Simulation summary

MACE-MPA-0 (machine-learned potential) predicts that tetragonal BaCaSb(100) surface (space group P4/nmm) (4.9 Å thick layer) has an E_surf of 0.2 J/m^2.